Crystal	Symmetry	Functional	Result
C10H12O2S4W	P-1	r²SCAN+rVV10	computed min. direct gap 1.41 eV; computed SOC-corrected band gap 1.40 eV
CaNiPdO4	Imma	r²SCAN+U	computed min. direct gap 0.73 eV
AcTiTaO6	C2	HSE06	computed min. direct gap 5.24 eV; computed SOC-corrected band gap 5.11 eV; computed smallest same-k valence-to-conduction gap with SOC 5.20 eV
Rb2Li2TiS4	P42/mcm	HSE06	computed min. direct gap 3.37 eV; computed SOC-corrected band gap 3.32 eV
CsRbAgCl3	P21/m	HSE06	computed min. direct gap 4.26 eV; computed SOC-corrected band gap 4.20 eV
CsCeFeS3	P21/m	HSE06	computed min. direct gap 2.34 eV
HfVSi2O7	C2	HSE06	computed min. direct gap 3.55 eV; computed SOC-corrected band gap 3.50 eV
SeF	P1	HSE06	computed min. direct gap 2.33 eV; computed SOC-corrected band gap 2.02 eV
Li6OF4	Cmcm	HSE06	computed min. direct gap 6.29 eV; computed SOC-corrected band gap 6.27 eV
Zr2TeS3	C2/m	HSE06	computed min. direct gap 0.57 eV; computed SOC-corrected band gap 0.39 eV; computed smallest same-k valence-to-conduction gap with SOC 0.52 eV
C15H19IN2O4S2	P1	r²SCAN+rVV10	computed min. direct gap 2.72 eV; computed SOC-corrected band gap 2.42 eV
BeMnPaO5	C2/c	HSE06	computed min. direct gap 3.83 eV; computed SOC-corrected band gap 3.83 eV
Cs2NaTlI4	P2/m	HSE06	computed min. direct gap 4.18 eV; computed SOC-corrected band gap 3.69 eV; computed smallest same-k valence-to-conduction gap with SOC 3.83 eV
Zn3ScAlO6	R3m	HSE06	computed min. direct gap 3.90 eV; computed SOC-corrected band gap 3.88 eV
CsCeAuSe3	Cmcm	r²SCAN+rVV10	computed min. direct gap 0.72 eV; computed SOC-corrected band gap 0.57 eV
Ca2C3	Fdd2	HSE06	computed min. direct gap 1.86 eV; computed SOC-corrected band gap 1.79 eV